DFT results

Within r2SCAN+SOC, RbLiZnS<sub>2</sub> (space group C2/c) is found to have a computed E<sub>g</sub> of 3.33 eV.
Within rVV10, carbon subsulfide (C<sub>3</sub>S<sub>2</sub>) (space group Cmce) (at 1 GPa) (remark: without LO-TO splitting) is found to have a maximum zone-center phonon frequency (no LO-TO splitting) of 2125 1/cm.